{"formula": "C1 Cs1 O4 Pb1", "sg": "P-6, no. 174", "xc": "r2SCAN", "E_f [eV per atom]": -1.47}
{"formula": "Ba1 Hf2 O6 Yb1", "sg": "Pmc21, no. 26", "xc": "HSE06", "E_f [eV per atom]": -3.40}
{"formula": "Ti2TaOs3Si3", "sg": "Ima2", "xc": "PBE", "E_f [eV per atom]": -0.69}
{"formula": "Gd1 Si1 Zn1", "sg": "P-6m2, no. 187", "xc": "r2SCAN", "E_f [eV per atom]": -0.69}
{"formula": "F4 Mg1 Mn1", "sg": "I41md, no. 109", "xc": "r2SCAN", "E_f [eV per atom]": -3.35}
{"formula": "Ca1 Fe2 P2", "sg": "I4/mmm, no. 139", "xc": "PBEsol", "E_f [eV per atom]": -0.95}
{"formula": "LiFeP", "sg": "P4/nmm", "xc": "PBEsol", "E_f [eV per atom]": -0.71}
{"formula": "In2 Te4 Zn1", "sg": "I-4, no. 82", "xc": "optB88-vdW", "E_f [eV per atom]": -0.36}